[r2SCAN with spin–orbit coupling] CsLiBr2 in P4/nmm, holes: maximum S²σ/τ at 300 K = 22 ×10¹⁰ W/(m K² s), maximum S²σ/τ at 600 K = 42 ×10¹⁰ W/(m K² s), maximum S²σ/τ at 900 K = 50 ×10¹⁰ W/(m K² s)
[r2SCAN with spin–orbit coupling] tetragonal zinc indium telluride (ZnIn2Te4) in P-42m, hole transport (remark: The undoped crystal's own electrons and holes change the coefficient by 10 μV/K or more up to 10¹⁸ per cm³ at 900 K, and the second set's often at heavier doping and lower temperature too. Those values hang on the gap, and on giving electrons and holes the same relaxation time. r2SCAN usually makes a gap too narrow. HSE06 gives these bands a gap of 1.23 eV): max. power factor/τ (Seebeck magnitude ≥ 100 μV/K, T = 300 K) = 5.3 ×10¹⁰ W/(m K² s), max. power factor/τ (Seebeck magnitude ≥ 100 μV/K, T = 600 K) = 21 ×10¹⁰ W/(m K² s)